Computed values

When Ge1 Hg4 S4 Si3 (Cm, monoclinic) is calculated with HSE06 (remark: doubtful: it includes the strain energy of another functional's geometry), the energy of mixing from HgGeS and HgSiS in the Pmn21 structure is 2.656 meV/atom.